alpha-quartz SiO2 (P3221), Ge on Si's site next to interstitial O, charge -1, spin 1/2, about C1 symmetry, nucleus: O with 1 Si at 1.70 Å and 1 Ge at 1.91 Å, part of the defect and with the most spin | PBEsol on HSE06 geometries | ¹⁷O A_iso: -7.38 MHz | axial component of the ¹⁷O hyperfine tensor, (A∥ − A_iso)/2: -83.8 MHz | ¹⁷O nuclear quadrupole coupling e²Qq/h: -6.78 MHz | ∫(ρ↑ − ρ↓) dV over the atom's Voronoi cell: 0.511 electrons
monoclinic ZrO2 (P21/c), interstitial N, charge 0, spin 1/2, about C1 symmetry, nucleus: O with 3 Zr at 2.05 to 2.17 Å, 2.52 Å from the atom with the most spin | r2SCAN on HSE06 geometries (remark: this charge is never the stable one; in a test radical the isotropic part was over 25% off the all-electron value) | ¹⁷O A_iso: -16.4 MHz | axial component of the ¹⁷O hyperfine tensor, (A∥ − A_iso)/2: -8.96 MHz
HZO (Pc, No. 7), point defect Si_{Hf}, polar orthorhombic phase, Hf and Zr in alternate (001) planes, charge -1, spin 1/2, about C1 symmetry, nucleus: O with 2 Zr at 2.06 to 2.14 Å and 1 Hf at 2.09 Å, 2.8 Å from the atom with the most spin | PBEsol on HSE06 geometries | ¹⁷O A_iso: -22.0 MHz | axial component of the ¹⁷O hyperfine tensor, (A∥ − A_iso)/2: -3.18 MHz | ¹⁷O nuclear quadrupole coupling e²Qq/h: 1.21 MHz | ∫(ρ↑ − ρ↓) dV over the atom's Voronoi cell: 0.040 electrons
rutile tin dioxide (P42/mnm, No. 136), (Vac_{O}–N_{O}) defect complex, charge +2, spin 1/2, about C2v symmetry, nucleus: O with 3 Sn at 2.04 to 2.07 Å, 3.45 Å from the atom with the most spin, mean of 2 alike | PBEsol on HSE06 geometries | ¹⁷O A_iso: 0.65 MHz | axial component of the ¹⁷O hyperfine tensor, (A∥ − A_iso)/2: -0.59 MHz | ¹⁷O nuclear quadrupole coupling e²Qq/h: 6.44 MHz | ∫(ρ↑ − ρ↓) dV over the atom's Voronoi cell: 0.002 electrons
alpha-Al2O3 (R-3c), interstitial H next to interstitial H, charge -1, spin 1/2, about C1 symmetry, nucleus: O with 4 Al at 1.86 to 1.99 Å and 1 H at 2.02 Å, 2.02 Å from the atom with the most spin | r2SCAN on HSE06 geometries (remark: this charge is never the stable one; in a test radical the isotropic part was over 25% off the all-electron value) | ¹⁷O A_iso: -42.1 MHz | axial component of the ¹⁷O hyperfine tensor, (A∥ − A_iso)/2: -9.80 MHz
zircon-type hafnium silicate, point defect Vac_{Si}, charge -3, spin 1/2, about Cs symmetry, nucleus: O with 2 Hf at 2.05 to 2.13 Å and 1 O at 2.22 Å, with the most spin | DD-PBE0 on HSE06 geometries (remark: this charge is never the stable one) | ¹⁷O A_iso: -70.5 MHz | axial component of the ¹⁷O hyperfine tensor, (A∥ − A_iso)/2: -131 MHz | ¹⁷O nuclear quadrupole coupling e²Qq/h: -14.7 MHz | ∫(ρ↑ − ρ↓) dV over the atom's Voronoi cell: 0.874 electrons
sinoite (disilicon dinitride oxide), point defect Vac_{N}, charge +2, spin 1/2, about C1 symmetry, nucleus: O with 2 Si at 1.59 to 1.67 Å, 3.64 Å from the atom with the most spin | r2SCAN on HSE06 geometries (remark: this charge is never the stable one; in a test radical the isotropic part was over 25% off the all-electron value) | ¹⁷O A_iso: -45.9 MHz | axial component of the ¹⁷O hyperfine tensor, (A∥ − A_iso)/2: -5.12 MHz
β-gallium(III) oxide (C2/m, No. 12), point defect Vac_{O}, charge +1, spin 1/2, on the O site with 3 Ga at a mean 1.91 Å, about Cs symmetry, nucleus: O with 4 Ga at 1.87 to 2.07 Å, 1.87 Å from the atom with the most spin | HSE06 (remark: this charge is never the stable one) | ¹⁷O A_iso: -31.2 MHz | axial component of the ¹⁷O hyperfine tensor, (A∥ − A_iso)/2: -6.05 MHz | ¹⁷O nuclear quadrupole coupling e²Qq/h: -2.63 MHz | η_Q: 0.05 | ∫(ρ↑ − ρ↓) dV over the atom's Voronoi cell: 0.036 electrons | atomic s spin population ρ_s (PAW sphere): 0.004 electrons
m-hafnia, (N_{i}–H_{i}) defect complex, charge +1, spin 1/2, about C1 symmetry, nucleus: O with 4 Hf at 2.15 to 2.27 Å, 2.58 Å from the atom with the most spin | r2SCAN on HSE06 geometries (remark: this charge is never the stable one; in a test radical the isotropic part was over 25% off the all-electron value) | ¹⁷O A_iso: -18.3 MHz | axial component of the ¹⁷O hyperfine tensor, (A∥ − A_iso)/2: -7.00 MHz
zinc oxide, point defect Pt_{Zn}, charge +1, spin 1/2, about Cs symmetry, nucleus: O with 3 Zn at 1.96 to 1.98 Å and 1 Pt at 2.21 Å, 2.21 Å from the atom with the most spin | DD-PBE0 on HSE06 geometries | ¹⁷O A_iso: -109 MHz | axial component of the ¹⁷O hyperfine tensor, (A∥ − A_iso)/2: -38.6 MHz | ¹⁷O nuclear quadrupole coupling e²Qq/h: -3.83 MHz | ∫(ρ↑ − ρ↓) dV over the atom's Voronoi cell: 0.234 electrons
tetragonal STO (I4/mcm, No. 140), point defect Al_{Ti}, charge +1, spin 1, about C1 symmetry, nucleus: O with 1 Al at 1.94 Å, 1 Ti at 2.15 Å and 3 Sr at 2.75 to 2.82 Å, with the most spin, mean of 2 alike | HSE06 (remark: some of the distortion may be the host's own) | ¹⁷O A_iso: -19.5 MHz | axial component of the ¹⁷O hyperfine tensor, (A∥ − A_iso)/2: -54.5 MHz | ¹⁷O nuclear quadrupole coupling e²Qq/h: -13.0 MHz | η_Q: 0.29 | ∫(ρ↑ − ρ↓) dV over the atom's Voronoi cell: 0.722 electrons | atomic s spin population ρ_s (PAW sphere): 0.010 electrons
InGaZnO4 (P2/m), N on O's site next to a vacancy of Zn, Ga and Zn ordered in rows, charge -2, spin 1/2, on the O site with 2 Ga and 2 Zn at a mean 2.03 Å, about Cs symmetry, nucleus: O with 1 Zn at 2.13 Å and 3 In at 2.14 Å, 2.9 Å from the atom with the most spin | PBEsol on HSE06 geometries | ¹⁷O A_iso: -5.44 MHz | axial component of the ¹⁷O hyperfine tensor, (A∥ − A_iso)/2: -3.57 MHz | ¹⁷O nuclear quadrupole coupling e²Qq/h: 0.99 MHz | ∫(ρ↑ − ρ↓) dV over the atom's Voronoi cell: 0.020 electrons
rutile titanium dioxide, point defect Al_{Ti}, charge 0, spin 1/2, about C1 symmetry, nucleus: O with 1 Al at 1.95 Å and 2 Ti at 2.16 to 2.17 Å, with the most spin | HSE06 | ¹⁷O A_iso: -52.5 MHz | axial component of the ¹⁷O hyperfine tensor, (A∥ − A_iso)/2: -131 MHz | ¹⁷O nuclear quadrupole coupling e²Qq/h: -14.3 MHz | η_Q: 0.10 | ∫(ρ↑ − ρ↓) dV over the atom's Voronoi cell: 0.883 electrons | atomic s spin population ρ_s (PAW sphere): 0.013 electrons
bixbyite indium(III) oxide (Ia-3, No. 206), (Vac_{O}–Mg_{In}) defect complex, charge +2, spin 1/2, on the In site with 6 O at a mean 2.19 Å, about C1 symmetry, nucleus: O with 1 Mg at 2.03 Å and 2 In at 2.26 to 2.27 Å, with the most spin | DD-PBE0 on HSE06 geometries | ¹⁷O A_iso: -51.2 MHz | axial component of the ¹⁷O hyperfine tensor, (A∥ − A_iso)/2: -95.6 MHz | ¹⁷O nuclear quadrupole coupling e²Qq/h: -10.3 MHz | ∫(ρ↑ − ρ↓) dV over the atom's Voronoi cell: 0.625 electrons
alpha-quartz GeO2 (P3121), N on O's site, charge 0, spin 1/2, about C1 symmetry, nucleus: O with 2 Ge at 1.74 Å, 2.85 Å from the atom with the most spin | HSE06 | ¹⁷O A_iso: -3.10 MHz | axial component of the ¹⁷O hyperfine tensor, (A∥ − A_iso)/2: -0.99 MHz | ¹⁷O nuclear quadrupole coupling e²Qq/h: -7.58 MHz | η_Q: 0.58 | ∫(ρ↑ − ρ↓) dV over the atom's Voronoi cell: 0.003 electrons | atomic p spin population ρ_p (PAW sphere): 0.002 electrons